| Compound | Symmetry | System | Theory | Remark | Surface energy σ [J m⁻²] |
|---|---|---|---|---|---|
| rock-salt YN | Fm-3m | (110) surface, 6.9 Å film | DFT-LDA | doubtful: it includes the strain energy of another functional's geometry | 2.27 |
| (001) CoIrGeSi surface | #4 | 9.4 Å thick film | PET-OMat-S (machine-learned potential) | - | 1.68 |
| B2 WMo | Pm-3m | (110) surface, 17.9 Å film | PET-MAD-S 1.6 (machine-learned potential) | - | 3.23 |
| (10-10) ordered Ga0.5Al0.5 surface | #166 | 6.7 Å thick film | GGA-PBE | - | 0.59 |